First-principles data

| Compound | Case | Theory | Remark | Result |
|---|---|---|---|---|
| non-crystalline In–Ga–Zn oxide with [In]:[Ga]:[Zn] = 1:1:2 | In atom (bonded to 6 O at 2.12 to 2.39 Å), defect-free, quenched sample 8 | HSE06 on r²SCAN geometries | such values missed their lab check, which had only other elements; a learned potential made the glass | quadrupole coupling C_Q of ¹¹⁵In 184 MHz |
| non-crystalline In–Ga–Zn oxide with [In]:[Ga]:[Zn] = 2:1:3 | In atom (bonded to 6 O; 2.82 Å from the defect) at interstitial H (charge -1; as a hydroxyl; nearest metals Zn at 2.3 Å, In at 2.5 Å, Zn at 2.6 Å, In at 2.8 Å and In at 2.8 Å) | LAK on r²SCAN geometries | such values missed their lab check, which had only other elements; a learned potential made the glass; it may ionize in a larger cell; metals trap two of the electrons, and in HSE06 such forms are almost never as stable as charge +1 | quadrupole coupling C_Q of ¹¹⁵In 212 MHz |
| non-crystalline In–Ga–Zn oxide with [In]:[Ga]:[Zn] = 2:1:2 | In atom (with a share of the trapped electrons; neighbours O at 2.08, 2.10 and 2.12 Å; nearest metal Zn at 2.56 Å; 5.11 Å from the defect) at interstitial H (charge -1; as a hydroxyl; nearest metals Zn at 2.6 Å, Zn at 2.7 Å, In at 2.7 Å, Ga at 3.0 Å and Zn at 3.2 Å) | LAK on r²SCAN geometries | such values missed their lab check, which had only other elements; a learned potential made the glass; it may ionize in a larger cell; metals trap two of the electrons, and in HSE06 such forms are almost never as stable as charge +1; includes a lasting rearrangement of the glass | quadrupole coupling C_Q of ¹¹⁵In -277 MHz; field-gradient asymmetry η 0.15 |
| amorphous In-Ga-O with In:Ga = 1:2 | In atom (bonded to 6 O; to 5 O without the defect; 2.52 Å from the defect) at interstitial H (charge -1; as a hydroxyl; nearest metals In at 2.5 Å, In at 2.5 Å, Ga at 2.5 Å, Ga at 2.6 Å and In at 2.6 Å) | LAK on r²SCAN geometries | such values missed their lab check, which had only other elements; a learned potential made the glass; metals trap two of the electrons, and in HSE06 such forms are almost never as stable as charge +1; the sign means little, as η is near 1 | quadrupole coupling C_Q of ¹¹⁵In 174 MHz |
| amorphous In-Zn-O with In:Zn = 2:1 | In atom (bonded to 5 O; 3.76 Å from the defect) at an O vacancy holding two H (charge +2; as one H on metal and a hydroxyl; the missing O was bonded to 4 In; nearest metals In at 1.9 Å, In at 2.4 Å, In at 2.5 Å, In at 2.9 Å and Zn at 3.5 Å) | DFT-r2SCAN | such values missed their lab check, which had only other elements; a learned potential made the glass | quadrupole coupling C_Q of ¹¹⁵In 295 MHz; field-gradient asymmetry η 0.46 |
| amorphous In-Zn-O with In:Zn = 5:1 | In atom (bonded to 5 O at 2.10 to 2.30 Å), defect-free, quenched sample 7 | DFT-r2SCAN | such values missed their lab check, which had only other elements; a learned potential made the glass | quadrupole coupling C_Q of ¹¹⁵In 181 MHz; field-gradient asymmetry η 0.48 |
| non-crystalline In–Ga–Zn oxide with [In]:[Ga]:[Zn] = 4:1:1 | In atom (bonded to 5 O at 2.06 to 2.31 Å) (the higher in coupling of 2 such), defect-free, quenched sample 5 | HSE06 on r²SCAN geometries | such values missed their lab check, which had only other elements; a learned potential made the glass | quadrupole coupling C_Q of ¹¹⁵In 444 MHz |
| amorphous In-Ga-O with In:Ga = 2:1 | In atom (bonded to 5 O; 3.81 Å from the defect) at interstitial H (charge +1; as a hydroxyl; nearest metals In at 2.6 Å, Ga at 2.6 Å, In at 2.7 Å, In at 2.8 Å and In at 3.5 Å) | HSE06 on r²SCAN geometries | such values missed their lab check, which had only other elements; a learned potential made the glass | quadrupole coupling C_Q of ¹¹⁵In -354 MHz |
| amorphous In-Ga oxide (In:Ga = 1:1) | In atom (bonded to 6 O at 2.12 to 2.32 Å), defect-free, quenched sample 8 | DFT-r2SCAN | such values missed their lab check, which had only other elements; a learned potential made the glass | quadrupole coupling C_Q of ¹¹⁵In 189 MHz; field-gradient asymmetry η 0.51 |
| amorphous In-Ga-Zn oxide (In:Ga:Zn = 2:3:1) | In atom (bonded to 5 O at 2.06 to 2.19 Å), defect-free, quenched sample 3 | HSE06 on r²SCAN geometries | such values missed their lab check, which had only other elements; a learned potential made the glass | quadrupole coupling C_Q of ¹¹⁵In -210 MHz |
| non-crystalline In–Ga–Zn oxide with [In]:[Ga]:[Zn] = 3:1:1 | In atom (bonded to 5 O at 2.01 to 2.20 Å), defect-free, quenched sample 5 | HSE06 on r²SCAN geometries | such values missed their lab check, which had only other elements; a learned potential made the glass | quadrupole coupling C_Q of ¹¹⁵In -217 MHz |
| amorphous In-Ga-Zn oxide (In:Ga:Zn = 10:1:1) | In atom (bonded to 6 O; to 5 O without the defect; 3.64 Å from the defect) at an O vacancy with one H 2.7 Å away (charge -1; as H on metal; the missing O was bonded to 3 In; the metals nearest to the vacant site are Ga at 1.6 Å, In at 2.1 Å, In at 2.1 Å, In at 2.2 Å and In at 3.9 Å) | DFT-r2SCAN | such values missed their lab check, which had only other elements; a learned potential made the glass; it may ionize in a larger cell; metals trap two of the electrons, and in HSE06 such forms are almost never as stable as charge +1 | quadrupole coupling C_Q of ¹¹⁵In -154 MHz; field-gradient asymmetry η 0.85 |
| amorphous In-Ga-Zn oxide (In:Ga:Zn = 1:3:6) | In atom (bonded to 5 O; 3.40 Å from the defect) at interstitial H (charge +1; as a hydroxyl; nearest metals Zn at 2.3 Å, Ga at 2.5 Å, Ga at 2.6 Å, Zn at 2.7 Å and Ga at 3.1 Å) | LAK on r²SCAN geometries | such values missed their lab check, which had only other elements; a learned potential made the glass | quadrupole coupling C_Q of ¹¹⁵In 158 MHz |
| amorphous In-Zn-O with In:Zn = 1:1 | In atom (bonded to 5 O and 1 H; to 6 O without the defect; 1.95 Å from the defect) at an O vacancy with one H 4.6 Å away (charge -1; as H on metal; the missing O was bonded to 3 In and 1 Zn; the metals nearest to the vacant site are In at 1.7 Å, In at 2.3 Å, In at 2.5 Å, In at 2.5 Å and Zn at 3.5 Å) | DFT-r2SCAN | such values missed their lab check, which had only other elements; a learned potential made the glass; it may ionize in a larger cell; metals trap two of the electrons, and in HSE06 such forms are almost never as stable as charge +1 | quadrupole coupling C_Q of ¹¹⁵In 111 MHz; field-gradient asymmetry η 0.54 |
| non-crystalline In–Ga–Zn oxide with [In]:[Ga]:[Zn] = 3:2:1 | In atom (bonded to 5 O; 3.75 Å from the defect) at an O vacancy holding one H (charge +1; as H on metal; the missing O was bonded to 4 In; nearest metals In at 2.0 Å, In at 2.2 Å, In at 2.2 Å, In at 2.3 Å and Ga at 3.3 Å) | HSE06 on r²SCAN geometries | such values missed their lab check, which had only other elements; a learned potential made the glass | quadrupole coupling C_Q of ¹¹⁵In 270 MHz |
| amorphous In-Zn-O with In:Zn = 1:3 | In atom (bonded to 4 O; to 5 O without the defect; 3.31 Å from the defect) at interstitial H (charge +1; as a hydroxyl; nearest metals Zn at 2.3 Å, Zn at 2.4 Å, Zn at 2.5 Å, Zn at 2.8 Å and In at 3.3 Å) | HSE06 on r²SCAN geometries | such values missed their lab check, which had only other elements; a learned potential made the glass; includes a lasting rearrangement of the glass | quadrupole coupling C_Q of ¹¹⁵In -257 MHz |
| In2O3 in the amorphous phase | In atom (bonded to 5 O at 2.12 to 2.18 Å) (the lower in coupling of 2 such), defect-free, quenched sample 7 | DFT-r2SCAN | such values missed their lab check, which had only other elements; a learned potential made the glass | quadrupole coupling C_Q of ¹¹⁵In 247 MHz; field-gradient asymmetry η 0.44 |
| amorphous In-Zn-O with In:Zn = 1:2 | In atom (with a share of the trapped electrons; neighbours O at 2.14, 2.15 and 2.20 Å; nearest metal Zn at 2.58 Å; 1.81 Å from the defect) at an O vacancy (charge 0; the missing O was bonded to 2 In and 2 Zn; nearest metals In at 1.8 Å, Zn at 1.8 Å, Zn at 2.5 Å, In at 2.7 Å and Zn at 3.1 Å) | HSE06 on r²SCAN geometries | such values missed their lab check, which had only other elements; a learned potential made the glass | quadrupole coupling C_Q of ¹¹⁵In 431 MHz; field-gradient asymmetry η 0.45 |
| InGaZnO4 in the amorphous phase | In atom (bonded to 5 O; 3.78 Å from the defect) at an O vacancy holding one H (charge -1; as H on metal; the missing O was bonded to 1 In and 2 Ga; nearest metals Ga at 1.7 Å, Ga at 1.8 Å, In at 2.4 Å, Zn at 2.8 Å and Zn at 3.2 Å) | LAK on r²SCAN geometries | such values missed their lab check, which had only other elements; a learned potential made the glass; metals trap two of the electrons, and in HSE06 such forms are almost never as stable as charge +1 | quadrupole coupling C_Q of ¹¹⁵In 219 MHz |
| amorphous In-Ga-O with In:Ga = 1:5 | In atom (bonded to 6 O at 2.03 to 2.43 Å), defect-free, quenched sample 8 | HSE06 on r²SCAN geometries | such values missed their lab check, which had only other elements; a learned potential made the glass | quadrupole coupling C_Q of ¹¹⁵In -324 MHz |
| amorphous In-Ga-Zn oxide (In:Ga:Zn = 5:1:6) | In atom (bonded to 4 O; to 5 O without the defect; 2.42 Å from the defect) at an O vacancy holding two H (charge +2; as one H on metal and a hydroxyl; the missing O was bonded to 2 In and 1 Ga; nearest metals Ga at 1.8 Å, In at 2.3 Å, In at 2.4 Å, Zn at 3.4 Å and Zn at 3.7 Å) | LAK on r²SCAN geometries | such values missed their lab check, which had only other elements; a learned potential made the glass | quadrupole coupling C_Q of ¹¹⁵In -271 MHz |
| non-crystalline In–Ga–Zn oxide with [In]:[Ga]:[Zn] = 4:2:3 | In atom (bonded to 5 O; 3.97 Å from the defect) at an O vacancy holding one H (charge -1; as H on metal; the missing O was bonded to 1 In, 1 Ga and 2 Zn; nearest metals Ga at 1.7 Å, Zn at 1.9 Å, Zn at 1.9 Å, In at 2.6 Å and Ga at 3.2 Å) | HSE06 on r²SCAN geometries | such values missed their lab check, which had only other elements; a learned potential made the glass; metals trap two of the electrons, and in HSE06 such forms are almost never as stable as charge +1; the sign means little, as η is near 1 | quadrupole coupling C_Q of ¹¹⁵In -173 MHz |
| non-crystalline In–Ga–Zn oxide with [In]:[Ga]:[Zn] = 1:4:1 | In atom (bonded to 6 O; 3.82 Å from the defect) at an O vacancy (charge 0; the missing O was bonded to 1 In, 1 Ga and 2 Zn; nearest metals Zn at 1.7 Å, In at 1.7 Å, Zn at 1.8 Å, Ga at 2.4 Å and Ga at 3.6 Å) | LAK on r²SCAN geometries | such values missed their lab check, which had only other elements; a learned potential made the glass | quadrupole coupling C_Q of ¹¹⁵In 275 MHz |
| amorphous In-Zn-O with In:Zn = 1:5 | In atom (bonded to 6 O; 2.88 Å from the defect) at interstitial H (charge +1; as a hydroxyl; nearest metals Zn at 2.4 Å, Zn at 2.4 Å, Zn at 2.5 Å, Zn at 2.8 Å and Zn at 2.8 Å) | LAK on r²SCAN geometries | such values missed their lab check, which had only other elements; a learned potential made the glass | quadrupole coupling C_Q of ¹¹⁵In -148 MHz |
| amorphous In-Ga-O with In:Ga = 3:1 | In atom (bonded to 5 O; 3.48 Å from the defect) at interstitial H (charge -1; as H on metal; nearest metals In at 1.8 Å, In at 2.1 Å, In at 2.8 Å, In at 2.9 Å and In at 3.5 Å) | LAK on r²SCAN geometries | such values missed their lab check, which had only other elements; a learned potential made the glass; usually not the lowest form at this charge | quadrupole coupling C_Q of ¹¹⁵In 261 MHz |